In3ScSe6Y2 (space group C2/m, #12), holes / HSE06 + SOC / thermopower at 600 K for a doping level of 1e+18 cm⁻³ 403 μV/K / thermopower at 600 K for a doping level of 1e+19 cm⁻³ 214 μV/K / thermopower at 600 K for a doping level of 1e+20 cm⁻³ 73 μV/K
Cu2SnTe3 (space group Imm2, #44), electrons as charge carriers / r2SCAN + SOC (remark: The undoped crystal's own electrons and holes change the coefficient by 10 μV/K or more up to 10²⁰ per cm³ at 300 K, up to 10²⁰ at 600 K and up to 10²⁰ at 900 K, and the second set's often at heavier doping and lower temperature too. Those values hang on the overlap, and on giving electrons and holes the same relaxation time. r2SCAN can close a real gap. HSE06 gives these bands no gap) / thermopower at 600 K for a doping level of 1e+18 cm⁻³ -7 μV/K / thermopower at 600 K for a doping level of 1e+19 cm⁻³ -9 μV/K / thermopower at 600 K for a doping level of 1e+20 cm⁻³ -30 μV/K / thermopower at 600 K for a doping level of 1e+21 cm⁻³ -69 μV/K
magnesium selenide (space group R3m, #160), holes / r2SCAN + SOC / thermopower at 600 K for a doping level of 1e+18 cm⁻³ 686 μV/K / thermopower at 600 K for a doping level of 1e+19 cm⁻³ 488 μV/K / thermopower at 600 K for a doping level of 1e+20 cm⁻³ 293 μV/K / thermopower at 600 K for a doping level of 1e+21 cm⁻³ 120 μV/K
BiInS2 (space group C2/m), electrons / HSE06 + SOC / thermopower at 600 K for a doping level of 1e+18 cm⁻³ 26 μV/K / thermopower at 600 K for a doping level of 1e+19 cm⁻³ 25 μV/K / thermopower at 600 K for a doping level of 1e+20 cm⁻³ 12 μV/K / thermopower at 600 K for a doping level of 1e+21 cm⁻³ -63 μV/K
BiGa2BO6 (space group C2/c), electrons / r2SCAN + SOC / thermopower at 600 K for a doping level of 1e+18 cm⁻³ -726 μV/K / thermopower at 600 K for a doping level of 1e+19 cm⁻³ -527 μV/K / thermopower at 600 K for a doping level of 1e+20 cm⁻³ -329 μV/K / thermopower at 600 K for a doping level of 1e+21 cm⁻³ -135 μV/K
Bi2CuS5Sc (space group Cmc2_1, #36), holes / r2SCAN + SOC (remark: The undoped crystal's own electrons and holes change the coefficient by 10 μV/K or more up to 10¹⁸ per cm³ at 600 K and up to 10¹⁹ at 900 K, and the second set's often at heavier doping and lower temperature too. Those values, of which some even have their sign reversed, hang on the gap, and on giving electrons and holes the same relaxation time. r2SCAN usually makes a gap too narrow. HSE06 gives these bands a gap of 1.32 eV) / thermopower at 600 K for a doping level of 1e+18 cm⁻³ 619 μV/K / thermopower at 600 K for a doping level of 1e+19 cm⁻³ 444 μV/K / thermopower at 600 K for a doping level of 1e+20 cm⁻³ 249 μV/K / thermopower at 600 K for a doping level of 1e+21 cm⁻³ 97 μV/K
ordered ZnTe0.75Se0.25 (space group P-43m, #215), electrons as charge carriers / r2SCAN + SOC / thermopower at 600 K for a doping level of 1e+18 cm⁻³ -413 μV/K / thermopower at 600 K for a doping level of 1e+19 cm⁻³ -227 μV/K / thermopower at 600 K for a doping level of 1e+20 cm⁻³ -85 μV/K
Cd2MgO3 (space group P-3m1, #164), holes / HSE06 + SOC / thermopower at 600 K for a doping level of 1e+18 cm⁻³ 845 μV/K / thermopower at 600 K for a doping level of 1e+19 cm⁻³ 646 μV/K / thermopower at 600 K for a doping level of 1e+20 cm⁻³ 448 μV/K / thermopower at 600 K for a doping level of 1e+21 cm⁻³ 251 μV/K
Ba3Hf2Se7 (space group I4/mmm, #139), holes / r2SCAN + SOC (remark: The undoped crystal's own electrons and holes change the coefficient by 10 μV/K or more up to 10¹⁸ per cm³ at 600 K and up to 10¹⁹ at 900 K, and the second set's often at heavier doping and lower temperature too. Those values, of which some even have their sign reversed, hang on the gap, and on giving electrons and holes the same relaxation time. r2SCAN usually makes a gap too narrow. HSE06 gives these bands a gap of 0.94 eV) / thermopower at 600 K for a doping level of 1e+18 cm⁻³ 392 μV/K / thermopower at 600 K for a doping level of 1e+19 cm⁻³ 453 μV/K / thermopower at 600 K for a doping level of 1e+20 cm⁻³ 271 μV/K / thermopower at 600 K for a doping level of 1e+21 cm⁻³ 145 μV/K
C10H8CdN2O4S (space group P-421m), holes / r2SCAN + SOC / thermopower at 600 K for a doping level of 1e+18 cm⁻³ 697 μV/K / thermopower at 600 K for a doping level of 1e+19 cm⁻³ 499 μV/K / thermopower at 600 K for a doping level of 1e+20 cm⁻³ 301 μV/K / thermopower at 600 K for a doping level of 1e+21 cm⁻³ 112 μV/K
Au2BaGeS3Se (space group P1, #1), electrons as charge carriers / HSE06 + SOC / thermopower at 600 K for a doping level of 1e+18 cm⁻³ -489 μV/K / thermopower at 600 K for a doping level of 1e+19 cm⁻³ -298 μV/K / thermopower at 600 K for a doping level of 1e+20 cm⁻³ -140 μV/K / thermopower at 600 K for a doping level of 1e+21 cm⁻³ -53 μV/K
La2P3N7 (space group C2/c), holes / r2SCAN + SOC / thermopower at 600 K for a doping level of 1e+18 cm⁻³ 773 μV/K / thermopower at 600 K for a doping level of 1e+19 cm⁻³ 575 μV/K / thermopower at 600 K for a doping level of 1e+20 cm⁻³ 377 μV/K / thermopower at 600 K for a doping level of 1e+21 cm⁻³ 182 μV/K